DFT results

tetragonal La<sub>2</sub>CoPd<sub>3</sub>Ge<sub>4</sub> (space group P4mm, No. 99), La-site Ca (18-fold site), 1-in-8 replacement | DFT (PBEsol) | energy of substitution 0.88 eV
tetragonal VIr, vanadium-site As, 1-in-16 replacement | r2SCAN meta-GGA | energy of substitution 1.07 eV
rhombohedral LaZnSbS (space group R-3m, No. 166), Sb-site P, 1-in-8 replacement | HSE06 hybrid DFT | energy of substitution 0.03 eV
NaYP2O7 (space group P21), Sb substituting for P (site 1 of 2), 1 in 8 | DFT-LDA (remark: doubtful: it includes the strain energy of another functional's geometry) | energy of substitution 5.30 eV
tetragonal CoSn<sub>2</sub> (space group I4/mcm, No. 140), Co-site Hf, 1-in-8 replacement | HSE06 hybrid DFT | energy of substitution -0.24 eV
B2 PdAl (space group Pm-3m, No. 221), Pd-site Au, 1-in-16 replacement | optB86b-vdW (remark: doubtful: it includes the strain energy of another functional's geometry) | energy of substitution 1.04 eV
rhombohedral Fe<sub>2</sub>SnBiO<sub>6</sub> (space group R3, No. 146), Fe-site Ru (3-fold site), 1-in-8 replacement | r2SCAN meta-GGA (remark: not the ground state) | energy of substitution 1.58 eV
tetragonal HfGeO<sub>4</sub> (space group P4/nbm, No. 125), Hf-site Y, 1-in-8 replacement | r2SCAN meta-GGA (remark: doubtful) | energy of substitution 2.21 eV
B2 TiRu (space group Pm-3m, No. 221), Ti-site Nb, 1-in-16 replacement | HSE06 hybrid DFT (remark: doubtful) | energy of substitution 1.18 eV
orthorhombic RuB<sub>2</sub>, Ru-site Nb, 1-in-8 replacement | r²SCAN+SOC | energy of substitution -0.32 eV
Cu3Sn (space group P63/mmc), In substituting for Cu, 1 in 18 | r²SCAN+SOC (remark: doubtful: it includes the strain energy of another functional's geometry) | energy of substitution 0.95 eV
orthorhombic RhIn<sub>5</sub> (space group Pmma, No. 51), In-site Tl (site 2 of 4), 1-in-20 replacement | PET-OMat-S (machine-learned potential) | energy of substitution 0.11 eV